Simulation summary

## Hf2PdIn (P4/mmm)
PBEsol+DMFT results
computed band gap: 0.0 eV

## SrCaMgSe3 (No. 15)
evGW@r2SCAN results
computed band gap: 4.0 eV

## CdZnSeTe (No. 24), pressure: 2 GPa
HSE06 results
computed band gap: 1.7 eV

## B2AsSb (No. 160), uniaxially strained by +1.5% along [1-100]
evGW0@r2SCAN results
computed band gap: 1.2 eV